First-principles data

Formula; Case; Functional; Remark; Result
otherwise H-covered Si0.5Ge0.5(001)-2×1, strained to the lattice of Si (−2.0%); "reaction Si2H6(g) → SiH3* + SiH3* (dissociative adsorption; SiH3 goes to the Si atom and SiH3 to the Ge atom) at the two atoms of one dimer (bare Si and bare Ge), 2.36 nm² cell"; transition-state theory on HSE06-D3(BJ)//r²SCAN+rVV10 with a ωB97M-V cluster correction; "r2SCAN+rVV10 missed its lab check on barriers; one random arrangement of the alloy"; "decadic logarithm of the rate per available site in 1/s, from the gas phase over the barrier, at 1 Torr and 400 °C -1.0; decadic logarithm of the rate per available site in 1/s, from the gas phase over the barrier, at 1 Torr and 600 °C -0.3; decadic logarithm of the rate per available site in 1/s, from the gas phase over the barrier, at 1 Torr and 800 °C 0.2; decadic logarithm of the rate per available site in 1/s, from the gas phase over the barrier, at 1 Torr and 1000 °C 0.6; log10 of the rate constant in s⁻¹ from the adsorbed state at 400 °C 5.1; log10 of the rate constant in s⁻¹ from the adsorbed state at 600 °C 6.8"
H-covered 4H-SiC(0001) with bilayer steps, apart from the reacting sites; reaction SiCl2(g) + CH3* → CH2(SiHCl2)* (insertion in a surface bond) at a surface C atom at a step's edge, a neighbouring C bears H, 2.62 nm² cell; transition-state theory on RPBE//r²SCAN+rVV10; not checked against measurements; "decadic logarithm of the rate per available site in 1/s, from the gas phase over the barrier, at 1 Torr and 1100 °C -6.2; decadic logarithm of the rate per available site in 1/s, from the gas phase over the barrier, at 1 Torr and 1350 °C -4.8; decadic logarithm of the rate per available site in 1/s, from the gas phase over the barrier, at 1 Torr and 1600 °C -3.8"
SiO2(101) surface (α-cristobalite) bearing 4.9 OH/nm² as single silanols; "reaction O-Ru(C5H5)* + N2H4 → O-Ru(NHNH2)* + CpH (co-reactant's ligand exchange; following O-H* + RuCp2 → O-Ru(C5H5)* + CpH; the grafted Ru is bonded to one O and one OH of the surface), 1.63 nm² cell"; transition-state theory on RPBE//r²SCAN+rVV10; "r2SCAN+rVV10 missed its lab check on barriers; a spin crossing wasn't calculated; the products lie above the transition state"; "decadic logarithm of the rate per available site in 1/s, from the gas phase over the barrier, at 1 Torr and 300 °C -0.1; decadic logarithm of the rate per available site in 1/s, from the gas phase over the barrier, at 1 Torr and 400 °C 0.1; log10 of the rate constant in s⁻¹ from the adsorbed state at 100 °C -0.3; log10 of the rate constant in s⁻¹ from the adsorbed state at 200 °C 2.6; log10 of the rate constant in s⁻¹ from the adsorbed state at 300 °C 4.5; log10 of the rate constant in s⁻¹ from the adsorbed state at 400 °C 5.9"
H-covered Ge(001)-2×1; "reaction PH3(g) + H* → PH2* + H2(g) (exchange with a surface group; the two bonds swap partners) at a surface Ge atom, 2.56 nm² cell"; transition-state theory on ωB97M-V//r²SCAN+rVV10; not checked against measurements; "decadic logarithm of the rate per available site in 1/s, from the gas phase over the barrier, at 1 Torr and 300 °C -17.1; decadic logarithm of the rate per available site in 1/s, from the gas phase over the barrier, at 1 Torr and 400 °C -14.1; decadic logarithm of the rate per available site in 1/s, from the gas phase over the barrier, at 1 Torr and 500 °C -11.8; log10 of the rate constant in s⁻¹ from the adsorbed state at 300 °C -10.1; log10 of the rate constant in s⁻¹ from the adsorbed state at 400 °C -6.8; log10 of the rate constant in s⁻¹ from the adsorbed state at 500 °C -4.3"